Y$_5$AuCu$_4$ in P4/mmm, no. 123 was studied in PBEsol (remark: without LO-TO splitting), where its highest Γ-point phonon frequency equals 171 1/cm.

Within PBEsol, a neutral Zn-on-Au antisite (next to 1 Au and 11 Zn) in Au3Zn13 in Amm2 (32-atom cell, Au-rich) (remark: doubtful) is found to have a formation enthalpy of 0.78 eV.

LiMg3W2Pd18 in I4mm was studied in MACE-MPA-0 (machine-learned potential), where its ΔH$_f$ equals -0.33 eV/atom.

V$_\text{Ba}^{0}$ in Ba$_2$IrO$_4$ in P4/mmm, no. 123 (28-atom cell, from the pure elements) was studied in LDA (remark: not the ground state; doubtful: it includes the strain energy of another functional's geometry), where its formation enthalpy equals 6.45 eV.

Within PBEsol, BiSbOS2 in Cmc21 is found to have a strong-absorption edge at α = 10 × 10⁴ cm⁻¹ of 1.662 eV, a reflectance R at λ = 589 nm of 45.63 %, a refractive index at a wavelength of 589 nm of 4.671, a refractive index at a wavelength of 193 nm of 1.244 and an imaginary refractive index (193 nm) of 2.001.

Within PBEsol, LiVF$_4$ in Cmmm, no. 65 is found to have a total magnetic moment per atom of 0.33 Bohr magnetons per atom.

Within PBEsol, TiTaMo$_4$ in Cmmm, no. 65 is found to have a density of states within about 0.2 eV of the Fermi energy of 0.574 states/eV per atom.

Within r2SCAN, Pd$_2$Se$_3$ in R$\bar{3}$c, no. 167 is found to have a density of states within about 0.4 eV of the Fermi energy of 0.493 states/eV per atom.

The (110) surface of Ba4SrAu in P21/m (10.6 Å film) was studied in HISS, where its calculated VBM–CBM gap equals 0.00 eV.

FePd$_2$Cu(100) in I4/mmm, no. 139 (9.7 Å film) was studied in r2SCAN, where its surface formation energy equals 1.88 J m⁻².

Within PET-OMat-S (machine-learned potential), Cu4Ni2InSn in Imma is found to have a ΔH$_f$ of -0.04 eV/atom.

Within PBEsol, N substituting for O (site 4 of 8) in HfNb2TiO8 in Pm (1 in 16) is found to have a density of states within about 0.4 eV of the Fermi energy of 0.196 states/eV per atom.